Simulation summary

* InGaZnO4 (R3m) containing 1.4×10²¹ cm⁻³ of W_Ga defects (11.1% of Ga sites), crystal with Ga and Zn in separate layers, periodic array of neutral dopants, at the undoped r2SCAN lattice, site symmetry m, no spin-orbit coupling: DFT (r2SCAN) (remark: not checked against measurements; another form is close in energy, and other methods may prefer it) mean energy of the second-lowest majority-spin W d level in the conduction band (above the valence band edge) 3.75 eV, bottom of the second-lowest majority-spin W d level in the conduction band (above the valence band edge) 3.62 eV, top of the second-lowest majority-spin W d level in the conduction band (above the valence band edge) 3.84 eV, filling of the second-lowest majority-spin W d level in the conduction band 0.0 %, share on W of the second-lowest majority-spin W d level in the conduction band 61 %